Computed values

Formula  Case  Theory  Remark  Decadic logarithm of the uptake rate ratio r(Cu(111))/r(SiO2) at 150 °C  Decadic logarithm of the uptake rate ratio r(Cu(111))/r(SiO2) at 250 °C
clean copper (111) versus OH-terminated amorphous SiO2 (4.1 OH/nm²)  initial uptake of (cyclopentadienyl)tris(dimethylamido)hafnium after the inhibitor 1-octanethiol (100 Pa; a full layer wherever it stays), p_precursor = 10 Pa  transition-state theory on r²SCAN+rVV10 (no better than guessing on published processes)  this method missed its lab check on sticking probabilities; first steps on ideal surfaces, not a film's selectivity; one patch of a glass that a learned potential made; the slab has a lower form; this approach missed its lab check on selectivity; uptake on Cu(111) is rough  -60.8  -51.0